Simulation summary

When the reaction of Rh(CH2CHCH2)3 with N2H4 to form Rh(CH2CHCH2)2(NH2NH) and CH3CHCH2 in the gas phase is calculated with ωB97X-D3(BJ), the Rh-N distance (new bond in the first product) is 2.05 Å, the Rh-N Mayer bond order (new bond in the first product) is 1.20, the Hirshfeld charge on the Rh in the first product is 0.39 e, the H-C distance (new bond in the second product) is 1.10 Å and the H-C Mayer bond order (new bond in the second product) is 0.96.